Simulation summary

Calculations on Pb$_{2}$Al$_{2}$KCs in #99 (on the lattice of CsKIn2Pb2) with PBEsol yield a near-Fermi-level density of states (DOS, window half-width ≈ 0.2 eV) of 0.357 states/eV per atom.
Calculations on L12 Pd$_{3}$Fe with PBEsol yield a near-Fermi-level density of states (DOS, window half-width ≈ 0.2 eV) of 0.851 states/eV per atom, an average band velocity magnitude at E$_{F}$ of 2.780 10⁵ m/s, a spin polarisation in the vicinity of the Fermi level of -50.97 % and a maximum local spin moment of 3.332 μB. Experiment gives it an ordered moment of 2.73 μB (Cu3Au type, for Fe, 300 K, neutron diffraction and magnetization).
Calculations on V$_{2}$WS$_{4}$Se$_{2}$ in #187 with HSE06+D3(BJ) yield a near-Fermi-level density of states (DOS, window half-width ≈ 0.2 eV) of 0.048 states/eV per atom, a spin polarisation in the vicinity of the Fermi level of 19.25 % and a maximum local spin moment of 1.191 μB.
With PBEsol, we obtain for PtNb in #10 a near-Fermi-level density of states (DOS, window half-width ≈ 0.2 eV) of 0.559 states/eV per atom.
Calculations on RhZnTe in #216 (on the lattice of MnRhTe) with SOGGA yield a near-Fermi-level density of states (DOS, window half-width ≈ 0.2 eV) of 0.445 states/eV per atom, an average band velocity magnitude at E$_{F}$ of 6.597 10⁵ m/s, a polycrystalline shear modulus in the Voigt-Reuss-Hill approximation of 21.55 GPa, an E$_{VRH}$ of 61.43 GPa, an elastic stiffness c11 of 162.9 GPa and an elastic stiffness c12 of 124.8 GPa.
With vdW-DF-C09, we obtain for GaFeMnMo in #216 a near-Fermi-level density of states (DOS, window half-width ≈ 0.2 eV) of 0.315 states/eV per atom, an average band velocity magnitude at E$_{F}$ of 2.628 10⁵ m/s, a polycrystalline shear modulus in the Voigt-Reuss-Hill approximation of 117.8 GPa, an E$_{VRH}$ of 307.1 GPa, an elastic stiffness c11 of 386.6 GPa and an elastic stiffness c12 of 197.9 GPa.
Calculations on NiSc$_{5}$Mg$_{4}$ in #123 with r²SCAN yield a near-Fermi-level density of states (DOS, window half-width ≈ 0.2 eV) of 0.842 states/eV per atom.
Calculations on PdPt$_{4}$LiSb in #123 with TM yield a near-Fermi-level density of states (DOS, window half-width ≈ 0.2 eV) of 0.593 states/eV per atom.